DFT results

Calculations on the (0001) surface plane of rhombohedral Lu<sub>3</sub>Pb<sub>2</sub>Li<sub>3</sub>Te<sub>8</sub> (R-3m) with r2SCAN+rVV10 yield a surface energy of 0.41 J/m².
Calculations on the (11-20) surface plane of rhombohedral Cd<sub>2</sub>LaCsTe<sub>2</sub>S<sub>2</sub> (R-3m) with r2SCAN+rVV10 yield a surface energy of 0.45 J/m².
With r2SCAN+rVV10, we obtain for the (001) surface plane of triclinic Bi<sub>2</sub>O<sub>2</sub>ICl<sub>2</sub> (P-1) a surface energy of 0.12 J/m².
Calculations on the (101) surface plane of tetragonal ordered In<sub>0.2</sub>Al<sub>0.8</sub>As (I-4m2) with r2SCAN+rVV10 (remark: may be polar) yield a surface energy of 1.04 J/m².
Calculations on the (010) surface plane of orthorhombic NbTaGdNaO<sub>7</sub> (Imma) with DFT-r2SCAN yield a surface energy of 1.29 J/m².
With DFT-r2SCAN, we obtain for the (001) surface plane of monoclinic ordered SnAs<sub>1.5</sub>P<sub>0.5</sub> (Cm) a surface energy of 0.10 J/m².
Calculations on the (111) surface plane of C15 Os<sub>2</sub>Pr with DFT-r2SCAN yield a surface energy of 1.52 J/m².
Calculations on the (21-31) surface of CaCu4Au (P-6m2) with DFT-r2SCAN yield a surface energy of 1.27 J/m².
Calculations on the (10-11) surface plane of trigonal Na<sub>12</sub>Sr<sub>2</sub>CaC<sub>9</sub>N<sub>18</sub> (P-3m1) with DFT-r2SCAN (remark: may be polar) yield a surface energy of 0.73 J/m².
Calculations on the (512) surface of HfTi2Nb4Mo (C2/m) with DFT-r2SCAN yield a surface energy of 2.16 J/m².
With r2SCAN+U, we obtain for the (011) surface plane of triclinic Ta<sub>7</sub>Cu<sub>3</sub>O<sub>19</sub> (P-1) a surface energy of 1.24 J/m².
Calculations on the (10-11) surface plane of hexagonal Au<sub>2</sub>Ba (P6/mmm) with DFT-r2SCAN yield a surface energy of 0.52 J/m².
Calculations on the (110) surface plane of monoclinic TiAlSrNaO<sub>5</sub> (C2) with DFT-r2SCAN yield a surface energy of 1.20 J/m².
With DFT-r2SCAN, we obtain for the (100) surface plane of orthorhombic TaMnO<sub>4</sub> (Cmmm) a surface energy of 0.39 J/m².
With DFT-r2SCAN, we obtain for the (100) surface plane of cubic Ga<sub>4</sub>Mg<sub>7</sub>Ba<sub>2</sub>Cs<sub>2</sub>F<sub>24</sub> (Fd-3m) (remark: perhaps lowered by a distortion) a surface energy of 0.49 J/m².
Calculations on the (20-21) surface plane of hexagonal ZnBe<sub>3</sub>V<sub>2</sub> (P6<sub>3</sub>/mmc) with DFT-PBEsol yield a surface energy of 2.78 J/m².